Calculated properties

crystal  case  method  I 5p share of the extra electron's orbital in the fragmented anion [%]  root-mean-square radius of the extra electron's orbital in the fragmented anion [Å]
gaseous NI  name: nitrogen monoiodide  ωB97M-V//ωB97X-D3(BJ)  96  1.6